{"compound": "MgNi4Ga3", "space_group": "R-3m", "system": "(10-10) surface, 5.9 Å film", "method": "DFT-LDA", "remark": "doubtful: it includes the strain energy of another functional's geometry", "surface energy [J/m²]": 1.85}
{"compound": "Pt4Ag", "space_group": "R-3m", "system": "(10-11) surface, 7.2 Å film", "method": "BEEF-vdW", "remark": "doubtful: it includes the strain energy of another functional's geometry", "surface energy [J/m²]": 1.64}
{"compound": "Sr2IrAuIn4(010)", "space_group": "Amm2, No. 38", "system": "11.2 Å film", "method": "HISS", "remark": "doubtful: it includes the strain energy of another functional's geometry", "surface energy [J/m²]": 0.98}
{"compound": "LaRhPdGa2(100)", "space_group": "P4/nmm, No. 129", "system": "4.3 Å film", "method": "r2SCAN+SOC", "surface energy [J/m²]": 1.18}
{"compound": "CaPtAl", "space_group": "P4/nmm", "system": "(100) surface, 4.2 Å film", "method": "MACE-MPA-0 (machine-learned potential)", "surface energy [J/m²]": 0.84}
{"compound": "La2AsSe(110)", "space_group": "P4/mmm, No. 123", "system": "12.1 Å film", "method": "r2SCAN meta-GGA", "surface energy [J/m²]": 0.59}
{"compound": "Y2InSn2(100)", "space_group": "P4/mbm, No. 127", "system": "3.9 Å film", "method": "PET-OMat-S (machine-learned potential)", "surface energy [J/m²]": 0.80}
{"compound": "Ta5W(010)", "space_group": "Cmmm, No. 65", "system": "6.9 Å film", "method": "r2SCAN+SOC", "surface energy [J/m²]": 2.67}
{"compound": "hexagonal hafnium diboride(11-20)", "system": "10.9 Å film", "method": "MACE-MPA-0 (machine-learned potential)", "surface energy [J/m²]": 3.00}
{"compound": "Zr4TiZn(110)", "space_group": "P4/mmm, No. 123", "system": "6.5 Å film", "method": "r2SCAN meta-GGA", "surface energy [J/m²]": 1.59}
{"compound": "K2AlF6(10-10)", "space_group": "P-3m1, No. 164", "system": "9.7 Å film", "method": "r2SCAN+D3(BJ)-ATM", "surface energy [J/m²]": 0.35}
{"compound": "VRu2Ga", "space_group": "Fm-3m", "system": "(110) surface, 6.3 Å film", "method": "PET-MAD-S 1.6 (machine-learned potential)", "surface energy [J/m²]": 2.50}
{"compound": "Heusler ScNi2Ga(110)", "system": "10.5 Å film", "method": "HSE12s", "remark": "doubtful: it includes the strain energy of another functional's geometry", "surface energy [J/m²]": 1.47}
{"compound": "RuIr3", "space_group": "P4/mmm", "system": "(110) surface, 3.8 Å film", "method": "mBEEF", "remark": "doubtful: it includes the strain energy of another functional's geometry", "surface energy [J/m²]": 3.21}
{"compound": "CaMgP(100)", "space_group": "I4/mmm, No. 139", "system": "6.1 Å film", "method": "r2SCAN+D4", "surface energy [J/m²]": 1.11}
{"compound": "HfRuPdGa", "space_group": "I-4m2", "system": "(100) surface, 4.2 Å film", "method": "optB88-vdW", "remark": "doubtful: it includes the strain energy of another functional's geometry", "surface energy [J/m²]": 1.85}
{"compound": "InGa3N2Sb2", "space_group": "Cm", "system": "(010) surface, 3.8 Å film", "method": "DFT (PBEsol)", "surface energy [J/m²]": 0.26}
{"compound": "Zr2RuGa3(10-10)", "space_group": "P6_3/mmc, No. 194", "system": "9.0 Å film", "method": "DFT (PBEsol)", "surface energy [J/m²]": 1.64}
{"compound": "Mg4Zr5(100)", "space_group": "I4/mmm, No. 139", "system": "18.8 Å film", "method": "HSE06 hybrid DFT", "remark": "doubtful: it includes the strain energy of another functional's geometry", "surface energy [J/m²]": 1.54}
{"compound": "TiNb2Ru6Al3(001)", "space_group": "Immm, No. 71", "system": "12.9 Å film", "method": "HSE06 hybrid DFT", "remark": "doubtful: it includes the strain energy of another functional's geometry", "surface energy [J/m²]": 2.85}
{"compound": "Ti2Si(10-10)", "space_group": "P-62m, No. 189", "system": "11.8 Å film", "method": "r2SCAN meta-GGA", "surface energy [J/m²]": 2.47}
{"compound": "Ti5WMn4", "space_group": "P4/mmm", "system": "(110) surface, 4.2 Å film", "method": "r2SCAN meta-GGA", "remark": "doubtful", "surface energy [J/m²]": 1.85}
{"compound": "PtPd2Te3Se3(11-20)", "space_group": "P3m1, No. 156", "system": "5.9 Å film", "method": "r2SCAN meta-GGA", "surface energy [J/m²]": 0.69}
{"compound": "Sc2Co3Si(10-10)", "space_group": "P6_3/mmc, No. 194", "system": "8.6 Å film", "method": "HSE06 hybrid DFT", "remark": "doubtful: it includes the strain energy of another functional's geometry", "surface energy [J/m²]": 0.90}
{"compound": "NbV5W4(110)", "space_group": "P4/mmm, No. 123", "system": "8.6 Å film", "method": "r2SCAN meta-GGA", "surface energy [J/m²]": 2.92}
{"compound": "YHf5N6(010)", "space_group": "C2/m, No. 12", "system": "9.6 Å film", "method": "HSEsol", "remark": "doubtful: it includes the strain energy of another functional's geometry", "surface energy [J/m²]": 3.42}
{"compound": "TiTaFeCo(110)", "space_group": "F-43m, No. 216", "system": "4.2 Å film", "method": "PBEsol+SOC", "remark": "doubtful: it includes the strain energy of another functional's geometry", "surface energy [J/m²]": 2.24}
{"compound": "HfMoN2(010)", "space_group": "Pnma, No. 62", "system": "6.0 Å film", "method": "r2SCAN meta-GGA", "surface energy [J/m²]": 2.39}
{"compound": "trigonal barium silicide(11-20)", "system": "10.1 Å film", "method": "DFT (PBEsol)", "surface energy [J/m²]": 0.57}
{"compound": "SrCuCo2F8", "space_group": "Cmmm", "system": "(010) surface, 7.2 Å film", "method": "DFT (PBEsol)", "surface energy [J/m²]": 0.28}
{"compound": "YRh2Sn(10-10)", "space_group": "P6_3/mmc, No. 194", "system": "3.8 Å film", "method": "DFT (PBEsol)", "surface energy [J/m²]": 1.83}
{"compound": "Mg5Zn4(100)", "space_group": "I4/mmm, No. 139", "system": "4.4 Å film", "method": "r2SCAN+D3(BJ)-ATM", "surface energy [J/m²]": 0.98}